compound, case, theory, result
gaseous InH2F, name: fluorodihydridoindium, ωB97M-V//ωB97X-D3(BJ), In 5p contribution to the orbital occupied by the extra electron at the optimized anion geometry 58 %; In 5s contribution to the orbital occupied by the extra electron at the optimized anion geometry 20 %; H 1s contribution to the orbital occupied by the extra electron at the optimized anion geometry 13 %; proportion of the added electron's orbital lying outside the occupied shells of the free atoms at the optimized anion geometry 5 %; rms radius of the added electron's orbital at the anion equilibrium geometry 2.1 Å
gaseous InH2(OMe), name: dihydrido(methoxo)indium, ωB97M-V//ωB97X-D3(BJ), In 5p contribution to the orbital occupied by the extra electron at the optimized anion geometry 59 %; In 5s contribution to the orbital occupied by the extra electron at the optimized anion geometry 18 %; H 1s contribution to the orbital occupied by the extra electron at the optimized anion geometry 12 %; O 2p contribution to the orbital occupied by the extra electron at the optimized anion geometry 6 %; proportion of the added electron's orbital lying outside the occupied shells of the free atoms at the optimized anion geometry 5 %; rms radius of the added electron's orbital at the anion equilibrium geometry 2.1 Å
gaseous In(SiH3), name: (silyl)indium, ωB97M-V//ωB97X-D3(BJ), In 5p contribution to the orbital occupied by the extra electron at the optimized anion geometry 92 %; rms radius of the added electron's orbital at the anion equilibrium geometry 2.6 Å
gaseous InH2Cl, name: chlorodihydridoindium, ωB97M-V//ωB97X-D3(BJ), In 5p contribution to the orbital occupied by the extra electron at the optimized anion geometry 56 %; In 5s contribution to the orbital occupied by the extra electron at the optimized anion geometry 20 %; H 1s contribution to the orbital occupied by the extra electron at the optimized anion geometry 12 %; Cl 3p contribution to the orbital occupied by the extra electron at the optimized anion geometry 6 %; proportion of the added electron's orbital lying outside the occupied shells of the free atoms at the optimized anion geometry 6 %; rms radius of the added electron's orbital at the anion equilibrium geometry 2.1 Å
gaseous InMe(iBu), name: isobutyl(methyl)indium, ωB97M-V//ωB97X-D3(BJ), In 5p contribution to the orbital occupied by the extra electron at the optimized anion geometry 34 %; In 5s contribution to the orbital occupied by the extra electron at the optimized anion geometry 30 %; C 2p contribution to the orbital occupied by the extra electron at the optimized anion geometry 20 %; H 1s contribution to the orbital occupied by the extra electron at the optimized anion geometry 5 %; C 2s contribution to the orbital occupied by the extra electron at the optimized anion geometry 4 %; proportion of the added electron's orbital lying outside the occupied shells of the free atoms at the optimized anion geometry 6 %
gaseous InEt2Cl, name: chlorodiethylindium, ωB97M-V//ωB97X-D3(BJ), In 5p contribution to the orbital occupied by the extra electron at the optimized anion geometry 46 %; In 5s contribution to the orbital occupied by the extra electron at the optimized anion geometry 22 %; C 2p contribution to the orbital occupied by the extra electron at the optimized anion geometry 14 %; Cl 3p contribution to the orbital occupied by the extra electron at the optimized anion geometry 4 %; proportion of the added electron's orbital lying outside the occupied shells of the free atoms at the optimized anion geometry 7 %; rms radius of the added electron's orbital at the anion equilibrium geometry 2.2 Å